{"compound": "LiF", "space_group": "I4/mmm", "system": "neutral F vacancy, under -1.6% of biaxial strain in the (001) plane, 32-atom cell", "method": "PBEsol+D3", "net spin moment of the cell [μB]": 1, "largest spin moment on one atom [μB]": 0.116}
{"compound": "trigonal BaHfAs₂O₈", "space_group": "P-3", "method": "TM", "calculated widest gap near the Fermi level [eV]": 4.122, "calculated gap between filled and empty levels [eV]": 4.122}